Simulation summary

SrPd₄Si₂ [No. 136], neutral Pd vacancy defect (Vac_Pd), simulation box of 28 atoms by LDA -> mean density of states in a window of roughly ±0.4 eV centred on EF 0.458 states/eV per atom